Calculated properties

formula, symmetry, system, functional, result
TiZrSr2O6, #12, "biaxial ε∥ = +0.8%, (001) plane", r2SCAN+D3(BJ)-ATM, E_strain 1.608 meV/atom; mean in-plane stress (negative in compression) 2.492 GPa
CsClF6, R-3m, -2% uniaxial strain along [11-20], SCAN+rVV10, E_strain 0.470 meV/atom; uniaxial stress (tension positive) -0.319 GPa